Computed values

## aqueous cleavage of the Si-O bond of Si(OH)2-O in the ring Si(OH)2O(SiH2O)2 (a cluster model of strained SiO2) by water (helped by H3PO4), with 3 extra explicit water molecules and 1 M etchant, via an associative route
r²SCAN-D4/SMD//B3LYP-D4 results
remark: this method missed its lab check; in ωB97M-V/SMD it lies below a neighboring minimum, so is no barrier from that side
relative Gibbs energy of TS2 (hydrogen transfer, 25 °C, separated reactants as zero): 49.6 kJ mol⁻¹

## Nb–O bond cleavage in NbO(OH)2-ONbO(OH)2 (a cluster model of Nb2O5) by H3PO4 in aqueous solution, 3 additional explicit waters, etchant concentration 1 mol/L, via initial coordination of the entering group to the metal
ωB97M-V/C-PCM//B3LYP-D4 results
remark: this method missed its lab check; in ωB97M-V/SMD it lies below a neighboring minimum, so is no barrier from that side; includes the metal's uptake of water; the metal may hold too few waters; forms with a further bridge, which can be much lower, were left out
relative Gibbs energy of TS2 (hydrogen transfer, 25 °C, separated reactants as zero): -6.4 kJ mol⁻¹
TS4 Gibbs energy ΔG referenced to the separate reactants at 25 °C (Nb–O bond rupture): -9.5 kJ mol⁻¹

## reaction of SiH3-NHSiH3 (H-rich nitride or polysilazane model cluster) with HF2⁻ in water to break the Si–N bond, with 3 extra explicit water molecules and 1 M etchant, via an associative route
ωB97M-V/C-PCM//B3LYP-D4 results
remark: this method missed its lab check; no saddle was found, so a constrained structure stands in for it
Gibbs energy of the Si–N cleavage transition state (TS2) at 25 °C measured from the reactants at infinite separation: 16.7 kJ mol⁻¹

## HF-promoted aqueous-phase hydrolysis of the Si-Ge linkage in the Si(GeH3)(OH)2-GeH3 cluster representing SiGe, explicit solvation by 3 extra waters, 1 molar etchant, direct channel, not via an adduct
ωB97M-V/C-PCM//B3LYP-D4 results
remark: this method missed its lab check; in ωB97M-V/SMD it lies below a neighboring minimum, so is no barrier from that side
ΔG(separated reactants → TS2) at 25 °C with 2 H transfers in TS2: 73.5 kJ mol⁻¹

## Al-As hydrolysis step in acidic wet etching of AlAs (modeled by the AlCl2(H2O)-AsH2 cluster) with aqueous H3O⁺, reactants plus 3 explicit H2O, etchant conc. 1 M, hydrolysis route
LC-ωPBE-D3(BJ)/SMD//B3LYP-D4 results
remark: this method missed its lab check; in ωB97M-V/SMD it lies below a neighboring minimum, so is no barrier from that side; includes the metal's uptake of water; the metal may hold too few waters
Gibbs energy of the Al–As cleavage transition state (TS2) at 25 °C measured from the reactants at infinite separation: -60.4 kJ mol⁻¹

## Sc–O bond cleavage in Sc(OH)F(H2O)-OSc(OH)2(H2O) (a cluster model of Sc2O3) by H3PO4 in aqueous solution, 3 additional explicit waters, etchant concentration 1 mol/L, via initial coordination of the entering group to the metal
PBE0-D3(BJ)/SMD//B3LYP-D4 results
remark: this method missed its lab check; in ωB97M-V/SMD it lies below a neighboring minimum, so is no barrier from that side; includes the metal's uptake of water; the metal may hold too few waters; forms with a further bridge, which can be much lower, were left out
relative Gibbs energy of TS2 (hydrogen transfer, 25 °C, separated reactants as zero): -102.6 kJ mol⁻¹
Gibbs free energy of TS3 (Sc-O bond cleavage) relative to the separated reactants at 25 °C: -99.3 kJ mol⁻¹

## aqueous cleavage of the Si-O bond of SiF2-O in the ring SiF2O(SiH2O)3 (a cluster model of SiO2) by HF with H3O⁺, associative reaction path, 1 M etchant as a preformed complex, 3 added explicit waters
PBE0-D3(BJ)/SMD//B3LYP-D4 results
remark: this method missed its lab check; in ωB97M-V/SMD it lies below a neighboring minimum, so is no barrier from that side
relative Gibbs energy of TS2 (hydrogen transfer, 25 °C, separated reactants as zero): 50.1 kJ mol⁻¹
Gibbs free energy of TS3 (Si-O bond cleavage) relative to the separated reactants at 25 °C: 52.7 kJ mol⁻¹

## H3PO4-promoted Si–N hydrolysis of the silicon nitride model cluster Si(NH2)2(OH)-NH2 in water, with 3 extra explicit water molecules and 1 M etchant, via an associative route
LC-ωPBE-D3(BJ)/SMD//B3LYP-D4 results
remark: this method missed its lab check; in ωB97M-V/SMD it lies below a neighboring minimum, so is no barrier from that side
ΔG(separated reactants → TS2) at 25 °C with 2 H transfers in TS2: -21.7 kJ mol⁻¹